Computed values

formula & symmetry & functional & result \\
\hline
cubic Au7Sn & Fm-3m, #225 & WC & E_f -0.03 eV per atom \\
KLi2SbS4 & I-42m & r²SCAN & direction-averaged optical dielectric constant 4.118; orientationally averaged refractive index in the long-wavelength limit 2.029; refractive index difference n_e − n_o -0.003 \\